Compound & Space group & Case & Functional & Mean radial displacement of the defect's first coordination shell (positive outward) [Å] & Maximum change in position of a host atom [Å] \\
\hline
Mg7NiO8 (magnesium nickel oxide) & P4/mmm & neutral O monovacancy (V_O) (site 3 of 4), 32-atom supercell & r²SCAN & 0.014 & 0.018 \\
Ga2B5N6As & Cm & neutral B monovacancy (V_B) (site 3 of 5), 42-atom supercell & r²SCAN & 0.267 & 0.305 \\
Cu8In3Sn intermetallic & P3m1 & neutral In monovacancy (V_In) (next to 12 Cu, 1 In and 3 Sn), 36-atom supercell & r²SCAN & -0.070 & 0.438 \\
Mg2Cd4HgSe7 (magnesium cadmium mercury selenide) & R3m & neutral Hg antisite on the Mg site (Hg_Mg) (site 2 of 2), 42-atom supercell & r²SCAN & 0.093 & 0.126 \\
Ga5AlP3Sb3 & Pmm2 & neutral Ga-on-Sb antisite (site 3 of 3), 24-atom cell & r²SCAN & -0.124 & 0.134 \\
Zr3Ru4Ga & R-3m & neutral Zr vacancy (14-fold site), 32-atom cell & r²SCAN & -0.051 & 0.270 \\
SnGeIn4Se8 & R3m & neutral Se monovacancy (V_Se) (next to 4 In), 28-atom supercell & r²SCAN & -0.258 & 1.462 \\
TiTl2FCl4 & P4/mmm & neutral Cl monovacancy (V_Cl), 32-atom supercell & r²SCAN & 0.249 & 0.249 \\
Hf2Zr2MoC5 (hafnium zirconium molybdenum carbide) & R3m & neutral Zr monovacancy (V_Zr) (site 2 of 2), 30-atom supercell & r²SCAN & 0.118 & 0.154 \\
ordered Ga0.5Al0.5P & P3m1 & neutral Al monovacancy (V_Al) (site 3 of 4), 48-atom supercell & r²SCAN & -0.013 & 0.035 \\
YCuMnGe2 & I-4m2 & neutral Ge-on-Mn antisite, 25-atom cell & r²SCAN & 0.070 & 0.079 \\
CaCu4In intermetallic & F-43m & neutral In monovacancy (V_In), 24-atom supercell & r²SCAN & 0.015 & 0.263 \\
RaSr2F6 (radium strontium fluoride) & I4/mmm & neutral Ra monovacancy (V_Ra), 36-atom supercell & r²SCAN & 0.206 & 0.276 \\
InGa5P4As2 & C222 & neutral Ga vacancy (site 2 of 3), 24-atom cell & r²SCAN & -0.114 & 0.191 \\
Ti2HgBr4 & C2/m & neutral Br vacancy (site 2 of 2), 28-atom cell & GGA-PBEsol & 0.051 & 0.110 \\
Al2In6N5P3 & Cm & neutral P monovacancy (V_P) (site 2 of 3), 32-atom supercell & r²SCAN & -0.218 & 0.400 \\
TiNb2V3N6 (titanium niobium vanadium nitride) & P1 & neutral vanadium antisite on the Nb site (site 1 of 2), 36-atom supercell & GGA-PBEsol & -0.055 & 0.132 \\
Ru2RhNi2Al5 & P4mm & neutral Ru vacancy (14-fold site), 40-atom cell & r²SCAN & -0.007 & 0.035 \\
Sn4S3SeTe4 & Cm & neutral Sn monovacancy (V_Sn) (site 3 of 3), 48-atom supercell & r²SCAN & -0.244 & 2.415 \\
Al3Ga5As6Sb2 & Pm & neutral As monovacancy (V_As) (site 6 of 6), 32-atom supercell & r²SCAN & -0.169 & 0.738 \\
RuGa2Al6 intermetallic & P31m & neutral Ga monovacancy (V_Ga), 27-atom supercell & r²SCAN & -0.084 & 0.119 \\
BaMnPtO6 & P312 & neutral Ba vacancy, 54-atom cell & r²SCAN & 0.028 & 0.078 \\
Cd4S3Se & P-4m2 & neutral Se vacancy, 32-atom cell & r²SCAN & -0.333 & 0.779 \\
Ti2NbPd9 intermetallic & P4/mmm & neutral Pd monovacancy (V_Pd) (site 3 of 4), 48-atom supercell & r²SCAN & -0.045 & 0.053 \\
Ba2NH & R3m & neutral Ba monovacancy (V_Ba) (site 1 of 2), 28-atom supercell & r²SCAN & 0.303 & 0.315 \\
ScAsTe & P4/nmm & neutral Te vacancy, 24-atom cell & r²SCAN & 0.131 & 0.143 \\
half-Heusler HfRhAs & F-43m & neutral Hf vacancy, 24-atom cell & r²SCAN & -0.032 & 0.032 \\
CdHgZn3Te5 & P1 & neutral Zn vacancy (site 1 of 3), 30-atom cell & r²SCAN & -0.160 & 0.225 \\
PrCu2Ge2 (praseodymium copper germanide) & I4/mmm & neutral Pr monovacancy (V_Pr), 25-atom supercell & GGA-PBEsol & -0.004 & 0.033 \\
Hf2ZrNbN4 (hafnium zirconium niobium nitride) & P4/mmm & neutral Hf monovacancy (V_Hf), 32-atom supercell & r²SCAN & 0.036 & 0.137 \\
Nb4AuZnC2 (niobium gold zinc carbide) & P-6m2 & neutral Zn antisite on the Au site (Zn_Au), 32-atom supercell & r²SCAN & -0.004 & 0.023 \\
Ba2GaSi3 (barium gallium silicide) & Fmmm & neutral Ga monovacancy (V_Ga), 24-atom supercell & r²SCAN & -0.038 & 0.106 \\